DFT results

Calculations on LuCN (C2/m) with r²SCAN yield an average of the 4 shortest interatomic distances from the Lu site of 2.291 Å.